First-principles data

| Compound | Symmetry | Case | Theory | Result |
|---|---|---|---|---|
| MgZnO2 | Pm | +2% biaxial strain in the (010) plane | AM05 | directionally averaged hole effective mass (harmonic mean) 0.909 mₑ |
| orthorhombic Ca4PSbO | #38 | Amm2 site ordering, fraction of unlike pairs = 67% | DFT (PBEsol) | directionally averaged hole effective mass (harmonic mean) 0.380 mₑ; total energy with respect to the I4mm-ordered phase 11.96 meV/atom |